DFT results

Compound & Symmetry & Case & Theory & Remark & Highest optical phonon frequency at Γ [cm-1] \\
\hline
InAlPSb & Pmm2 & - & PET-OMat-S (machine-learned potential) & without LO-TO splitting & 366 \\
CdHg$_{6}$S$_{7}$ & R3m & - & r²SCAN & without LO-TO splitting & 286 \\
Ge4AsP3 & I4mm & at 9 GPa & r²SCAN & without LO-TO splitting & 361 \\
FePtNi & I4mm & (110) in-plane biaxial strain of +1.6% & PET-OMat-S (machine-learned potential) & without LO-TO splitting & 256 \\